{"compound": "AlN(0001) with three NH2 and one NH3 per four outermost Al atoms, one on each", "system": "O atom (in C2H3O2, which has no bond to the surface; bonded to C; accepting 2 H bonds from N; one of 2 alike) of reacted acetic acid (split into C2H3O2 (with no bond to the surface) and H (on N)), adsorbate coverage of 1.00 per nm²", "method": "PBEsol ΔSCF on r2SCAN+rVV10 geometries", "remark": "not checked against measurements; the slab has an unscreened polarization field; other products may be lower", "O 1s CLS vs. C-bonded O in gas-phase AcOH [eV]": -3.58}
{"compound": "sapphire (Al2O3)", "system": "C replacing Al, charge -1, atom: O with 1 C at 1.50 Å and 3 Al at 1.94 to 2.12 Å, 1.5 Å from the defect", "method": "r2SCAN ΔSCF", "remark": "such values missed their lab check", "O 1s core-level shift relative to the perfect crystal [eV]": 0.46, "initial-state term of ΔE_B(O 1s) (defective minus perfect crystal) [eV]": 0.91, "final-state term of the O 1s CLS (referenced to the defect-free bulk) [eV]": -0.45}